[r2SCAN+rVV10] BaCu2SnSeS3 in P1, #1, temperature: 300 K: lattice thermal conductivity = 1.2 W/(m K), isotopically pure lattice thermal conductivity = 1.2 W/(m K), lattice thermal conductivity in 100 nm grains = 0.90 W/(m K), lattice thermal diffusivity = 0.74 mm²/s, isochoric heat capacity = 1.60 MJ/(m³ K), heat capacity weighted anharmonic linewidth percent of frequency = 3.2
[r2SCAN+rVV10] Ba2ZnSnS5 in Cmc2_1, #36: rms displacement at 298 K (Ba, a) = 0.092 Å, rms displacement at 298 K (Ba, b) = 0.115 Å, rms displacement at 298 K (Ba, c) = 0.122 Å, rms displacement at 298 K (Zn, a) = 0.111 Å, rms displacement at 298 K (Zn, b) = 0.119 Å, rms displacement at 298 K (Zn, c) = 0.122 Å
[r2SCAN and r2SCAN+rVV10] NH4BAsO4F in Cc, #9: electronic permittivity = 2.52, ionic permittivity = 2.99, refractive index = 1.59, birefringence = 0.036, reflectance below the gap = 0.052, electronic polarisability = 8.92 Å³ per formula unit
[r2SCAN+rVV10] AuGaSe2 in Cc, #9, temperature: 300 K: frequency below which heat is carried in 100 nm grains (50%) = 32 cm-1, frequency below which heat is carried in 100 nm grains (90%) = 159 cm-1
[r2SCAN and r2SCAN+rVV10] Cu3TaTe3S in R3m, #160: refractive indices for light polarised (across c) = 2.904, refractive indices for light polarised (along c) = 2.767
[r2SCAN and HSE06] Ag(O2)F in C222_1, #20: electronic permittivity = 3.57, ionic permittivity = 4.11, refractive index = 1.89, birefringence = 0.423, reflectance below the gap = 0.095, electronic polarisability = 6.36 Å³ per formula unit
[HSE06 with spin–orbit coupling] Ba5OSe4 in I4, #79, holes: highest power factor over relaxation time (300 K) = 13 ×10¹⁰ W/(m K² s), highest power factor over relaxation time (600 K) = 30 ×10¹⁰ W/(m K² s), highest power factor over relaxation time (900 K) = 42 ×10¹⁰ W/(m K² s)
[r2SCAN with spin–orbit coupling] Zr(HPO3)2 in P-3, holes: Seebeck coefficient at 900 K (doping 1e+18 per cm³) = 777 μV/K, Seebeck coefficient at 900 K (doping 1e+19 per cm³) = 579 μV/K, Seebeck coefficient at 900 K (doping 1e+20 per cm³) = 381 μV/K, Seebeck coefficient at 900 K (doping 1e+21 per cm³) = 186 μV/K
[r²SCAN] Ag3BiS3 in R3c, #161: static permittivity = 15.3
[r²SCAN] Gd2ZrO5 in Cmcm, at 300 K: median free path (heat carriers) = 61 nm, median speed (heat carriers) = 2.9 km/s, median lifetime (heat carriers) = 18 ps
[r2SCAN with spin–orbit coupling] LaPdSb in P6_3/mmc, #194, holes (remark: The undoped crystal's own electrons and holes change the coefficient by 10 μV/K or more up to 10²⁰ per cm³ at 300 K, up to 10²⁰ at 600 K and up to 10²⁰ at 900 K, and the second set's often at heavier doping and lower temperature too. Those values, of which some even have their sign reversed, hang on the overlap, and on giving electrons and holes the same relaxation time. HSE06 gives these bands no gap): Seebeck coefficient at 900 K (doping 1e+18 per cm³) = 2 μV/K, Seebeck coefficient at 900 K (doping 1e+19 per cm³) = 3 μV/K, Seebeck coefficient at 900 K (doping 1e+20 per cm³) = 11 μV/K, Seebeck coefficient at 900 K (doping 1e+21 per cm³) = 37 μV/K
[HSE06 with spin–orbit coupling] ordered Ga0.8Al0.2Sb in R3m, #160, n-type conduction: Seebeck coefficient at 600 K (doping 1e+18 per cm³) = -408 μV/K, Seebeck coefficient at 600 K (doping 1e+19 per cm³) = -265 μV/K, Seebeck coefficient at 600 K (doping 1e+20 per cm³) = -141 μV/K
[HSE06 with spin–orbit coupling] NbOF3 in Cmcm, #63, n-type conduction: Seebeck coefficient at 300 K (doping 1e+18 per cm³) = -570 μV/K, Seebeck coefficient at 300 K (doping 1e+19 per cm³) = -372 μV/K, Seebeck coefficient at 300 K (doping 1e+20 per cm³) = -180 μV/K, Seebeck coefficient at 300 K (doping 1e+21 per cm³) = -33 μV/K
[PBEsol with spin–orbit coupling] Y3Mg3Pt2Cu in P-62m, #189: electron phonon coupling lambda = 0.42, three lowest branches share of lambda = 21 %, superconducting temperature = 0.32 K, superconducting temperature anisotropic = 0.33 K, superconducting temperature by McMillan's formula = 0.37 K, superconducting temperature by Allen and Dynes formula = 0.38 K
[r²SCAN] CaC2O2N2 in R3c, #161: energy above hull = 6 meV/atom, cohesive energy = 6.00 eV/atom, density = 2.68 g/cm³
[r²SCAN] CaInF3 in R3m, #160 (remark: signs depend on the cell's orientation): piezoelectric stress coefficient (e15) = -0.13 C/m², piezoelectric stress coefficient (e22) = 0.46 C/m², piezoelectric stress coefficient (e31) = -0.21 C/m², piezoelectric stress coefficient (e33) = 0.97 C/m²
[r²SCAN] K2Te2O5 in P21/c (remark: without LO-TO splitting): top optical phonon = 778 cm⁻¹
[r2SCAN with spin–orbit coupling] BaVN2 in Cmce, #64, n-type conduction (remark: The undoped crystal's own electrons and holes change the coefficient by 10 μV/K or more up to 10¹⁸ per cm³ at 300 K, up to 10²⁰ at 600 K and up to 10²¹ at 900 K, and the second set's often at heavier doping and lower temperature too. Those values hang on the gap, and on giving electrons and holes the same relaxation time. r2SCAN usually makes a gap too narrow): Seebeck coefficient at 300 K (doping 1e+18 per cm³) = -582 μV/K, Seebeck coefficient at 300 K (doping 1e+19 per cm³) = -538 μV/K, Seebeck coefficient at 300 K (doping 1e+20 per cm³) = -343 μV/K, Seebeck coefficient at 300 K (doping 1e+21 per cm³) = -158 μV/K
[r2SCAN+U] BiNiSbO6 in P42nm: rms displacement along one axis at 298 K (Bi) = 0.057 Å, rms displacement along one axis at 298 K (Ni) = 0.065 Å, rms displacement along one axis at 298 K (Sb) = 0.055 Å, rms displacement along one axis at 298 K (O) = 0.081 Å
[r2SCAN+rVV10] NiPSe3 in C2/m: volume = 21.5 Å³ per atom
[HSE] Li8NbO6 in P-1, #2: electronic permittivity = 3.28, refractive index = 1.81, birefringence = 0.025, reflectance below the gap = 0.083, electronic polarisability = 13.4 Å³ per formula unit
[HSE] LiNbO3-type ZnGeO3 in R3c, #161, Ge 3d5/2 core level: binding energy from the valence band top = 28.64 eV
[r2SCAN+rVV10] high-pressure monoclinic NbS3, temperature: 600 K: frequency below which heat is carried (50%) = 57 cm-1, frequency below which heat is carried (90%) = 181 cm-1
[HSE06 with spin–orbit coupling] calcite CaCO3 in R-3c, holes: Seebeck coefficient at 300 K (doping 1e+18 per cm³) = 763 μV/K, Seebeck coefficient at 300 K (doping 1e+19 per cm³) = 564 μV/K, Seebeck coefficient at 300 K (doping 1e+20 per cm³) = 367 μV/K, Seebeck coefficient at 300 K (doping 1e+21 per cm³) = 177 μV/K